DFT results

Within mBJ, AlB5N6 (R3) is found to have a calculated band gap of 6.73 eV.

C2NbTa2V (P3m1) was studied in PET-OMat-S (machine-learned potential), where its cell volume per atom equals 13.3 A^3/atom.